TaIr2 [No. 63] was studied in optPBE-vdW, where its average DOS within approximately ±0.2 eV of the Fermi level equals 0.735 states/eV per atom. Within PET-OMAD-S (machine-learned potential), La2Ag4Zn3In [Amm2] (remark: doubtful: it relaxed to a cell whose proportions differ from the given one's by over 8%) is found to have a heat of formation of -0.23 eV per atom. Within PET-MAD-S 1.6 (machine-learned potential), Cd4SbAsI2 [No. 82] is found to have an arithmetic mean of the Voigt and Reuss shear moduli of 8.20 GPa, a Hill-averaged Young's modulus of 22.39 GPa, a Γ-point frequency of the computational cell's topmost phonon branch of 233.3 cm-1, a mixing energy relative to Cd2AsI and Cd2SbI in the I-42d structure of 3.016 meV per atom, a Poisson's ratio (Hill) of 0.364 and a speed of sound (longitudinal, polycrystalline) of 2.724 km s⁻¹. Within LDA, ZnAlPSe [No. 160] is found to have a lowest zone-centre optic mode frequency (negative when imaginary) of 79.44 cm-1. Within PET-OMat-S (machine-learned potential), BeCN2 [No. 119] (-2% [001] uniaxial strain) is found to have a lowest zone-centre optic mode frequency (negative when imaginary) of 362.2 cm-1. ordered In0.5Al1.5NAs [No. 156] (at 5 gigapascals) was studied in HSE06, where its average DOS within approximately ±0.2 eV of the Fermi level equals 0.038 states/eV per atom. Within SevenNet-l3i5 (machine-learned potential), ZrPd3Au2 [No. 65] is found to have a lowest zone-centre optic mode frequency (negative when imaginary) of 72.98 cm-1. Al2BNP2 [No. 8] was studied in HSE06, where its theoretical smallest direct gap equals 1.041 eV and its hole effective mass mh* harmonically averaged over directions equals 0.383 m_e. Within PBEsol+DMFT, CrPdFe4 [No. 216] is found to have a theoretical electronic band gap of 0.00 eV. RaPbSe2 [No. 166] was studied in PET-MAD-S 1.6 (machine-learned potential), where its lowest zone-centre optic mode frequency (negative when imaginary) equals 45.63 cm-1. Within LDA, ZrPtCu2 [No. 63] is found to have an average DOS within approximately ±0.2 eV of the Fermi level of 0.543 states/eV per atom. Ag2BaGeCl6 [No. 146] was studied in r2SCAN (remark: doubtful), where its hole effective mass mh* harmonically averaged over directions equals 1.772 m_e.